{"formula": "orthorhombic IrCo5Ag2", "sg": "#38", "xc": "DFT-PBEsol", "N(E) within ~0.2 eV of EF [states/eV per atom]": 1.172, "spin polarization ratio near the Fermi energy [%]": -65.59, "largest on-site spin moment [μ_B]": 1.855}
{"formula": "tetragonal Mo3GeSi5", "sg": "#107", "xc": "DFT (r2SCAN)", "N(E) within ~0.2 eV of EF [states/eV per atom]": 0.073}
{"formula": "tetragonal BaMgIn3", "sg": "#119", "xc": "SCAN", "N(E) within ~0.2 eV of EF [states/eV per atom]": 0.315}
{"formula": "orthorhombic PbCd2SnTe4", "sg": "#47", "xc": "mBEEF", "N(E) within ~0.2 eV of EF [states/eV per atom]": 0.169}